TiNbCo$_6$ (Fm$\bar{3}$m, cubic); vdW-DF2; density of states N(E) averaged over approximately E$_F$ ± 0.2 eV: 1.186 states/eV per atom; shear modulus (VRH average): 104.3 GPa; modulus of elasticity (Hill average): 264.9 GPa; C11: 289.2 GPa; C12: 143.8 GPa; C44: 132.8 GPa
LaAg$_5$Te$_4$ (C2/m, monoclinic); r2SCAN-L; direction-averaged hole mass m$_h$ (harmonic mean): 0.133 m0
Si5Ge4Sn (Imm2); PET-OMat-S (machine-learned potential); shear modulus (VRH average): 45.98 GPa; modulus of elasticity (Hill average): 112.5 GPa; Poisson's ratio (Hill): 0.224; H$_V$ (empirical estimate): 6.943 GPa; polycrystalline longitudinal elastic wave velocity v$_l$: 5.716 km s⁻¹; transverse acoustic velocity v$_T$ in polycrystalline form: 3.409 km s⁻¹
ScSbSeTe$_2$ (R$\bar{3}$m, rhombohedral); rev-vdW-DF2; cell volume per atom: 28.9 Å³/atom
Fe$_3$Au$_8$ (C2/m, monoclinic), on the lattice of Fe3Pd8; EAM (force field); shear modulus (VRH average): 50.77 GPa; modulus of elasticity (Hill average): 142.8 GPa; Poisson's ratio (Hill): 0.406; polycrystalline longitudinal elastic wave velocity v$_l$: 4.123 km s⁻¹; transverse acoustic velocity v$_T$ in polycrystalline form: 1.640 km s⁻¹; Debye temperature from elastic constants: 229.8 K
PtZr$_3$S$_6$Se$_2$ (R$\bar{3}$m, rhombohedral), -0.8% uniaxial strain along [0001]; hybrid DFT (HSE06); theoretical energy band gap: 0.99 eV
TiW$_3$ (Immm, orthorhombic); RPA@r2SCAN; heat of formation: -0.02 eV/atom
TiVS$_2$ (P$\bar{3}$1m, trigonal); SCAN (remark: doubtful: it includes the strain energy of another functional's geometry); heat of formation: -1.28 eV/atom
RbFeF6 (R-3m), on the lattice of RbRuF6; DFT (r2SCAN); average nearest-neighbor distance: 1.919 Å; avg. NN distance at the Fe site (6 neighbors): 1.762 Å
PuCo$_2$ (Fd$\bar{3}$m, cubic); rev-vdW-DF2; density of states N(E) averaged over approximately E$_F$ ± 0.2 eV: 3.291 states/eV per atom; maximum spin magnetic moment on a single atom: 0.000 μ_B
monoclinic benzene (C$_6$H$_6$); rVV10; electron effective mass: 1.37 m0
Y$_3$AlO$_6$ (R3, rhombohedral); DFT (PBEsol); heat of formation: -3.45 eV/atom